First-principles data

| Compound | System | Functional | Remark | Minimum E_seg with respect to an equivalent bulk TiSi2 site (negative if bound) [eV] |
|---|---|---|---|---|
| Cl substituting for Si at the (101) twin boundary in C54 TiSi2 | 1.24 solute atoms per nm², with a the shortest axis and c the longest | GGA-PBEsol | not checked against measurements; the solute's site lies off the boundary plane | 0.07 |